Computed values

compound	symmetry	system	theory	remark	lowest principal value of the saddle's elastic dipole less the ground state's orientation average (positive if it expands the crystal) [eV]	middle principal value of the saddle's elastic dipole less the ground state's orientation average (positive if it expands the crystal) [eV]	highest principal value of the saddle's elastic dipole less the ground state's orientation average (positive if it expands the crystal) [eV]
BN	F-43m	Pt migration by the interstitial mechanism, path: the lowest for long-range travel, charge 0	r²SCAN	not checked against measurements	-7.2	-3.3	2.4
zinc-blende ZnS	F-43m	Pd migration by the interstitial mechanism, path: the lowest for long-range travel, charge 0	GGA-PBEsol	not checked against measurements	0.6	2.4	3.6